When Ta3Pd2Si3 (Cmcm) is calculated with DFT-PBE, the density is 11.27 g cm⁻³, the E_compound − E_competing phases is 76 meV per atom, the atomization energy per atom is 6.25 eV per atom and the electronic DOS g(EF) is 0.44 per eV per atom.